First-principles data

second saddle point along the path for aqueous-phase Si–N cleavage by OH⁻ in a Si(NH2)3–NH2 cluster representing silicon nitride, 1 further explicit water, etchant at 1 mol/L, associative path; at this point: H transfer / B3LYP-D4/C-PCM / Si–N distance to the leaving group 1.765 Å / imag. freq. (abs. value) 1030 1/cm
Ti in place of W at the WSi2(110) (tetragonal) / TaN(0001) (WC-type, Ta-terminated) coincidence interface, area per solute 0.71 nm², supercell with 4:9 surface cells, rotation angle 0.2°, in-plane strains in TaN of 3.1% and 2.3% / r2SCAN (remark: not checked against measurements; an idealized interface, with no sites tried inside the TaN) / energy change on moving the solute from a substitutional site in bulk WSi2 to the most stable segregation site -0.19 eV
T-phase (P42/nmc) Hf0.5Zr0.5O2 (100) film with 8 layers of metal ions and vacuum on both sides, indexed using lattice parameters 3.6, 3.6 and 5.2 Å, alternating planes of hafnium and zirconium, uptake of 1 HCl per 37 Å² cell on each face / PBEsol on r²SCAN+rVV10 geometries (remark: not checked against measurements) / surface energy γ (mean of both faces, relative to the crystal and free HCl at 0 K) 0.47 J m⁻² / E_form from bulk monoclinic P21/c and free molecular HCl at 0 K 244.3 meV per cation / energy of the parent bulk crystal relative to the bulk monoclinic (P21/c) phase 106.7 meV per cation
zinc-blende SiGe (F-43m), B on Si's site next to a vacancy of Si, an ordered alloy, net spin 1 μB at charge 0 and 2 μB at charge -1 / r2SCAN (remark: the spin is unsure; the carrier changes its orbital on the way; such barriers missed their lab check, and real ones can be far lower) / Marcus barrier for electron capture in charge state 0 1.23 eV / Marcus-theory energy barrier to hole capture, initial charge -1 0.19 eV